r2SCAN+rVV10 run on w-GaN:Gd with Gd at 16.7% of cation sites, zero external stress, single Ga40Gd8N48 SQS cell, lowest-lying free (unconstrained) switching path found, 48-f.u. cell (remark: 4f levels left out) finished: transition-state volume per cation = 25.15 Å^3, c/a ratio in the transition-state geometry = 1.606, theoretical Eg (at the transition state) = 2.0 eV
r2SCAN+rVV10 run on h-BN-like ZnO with 66.7% Mg substitution on the cation sublattice, layers constrained to be planar, fully relaxed Mg32Zn16O48 supercell, one special quasi-random structure finished: crystal volume per cation-sublattice site = 22.03 Å^3, c-to-a ratio = 1.225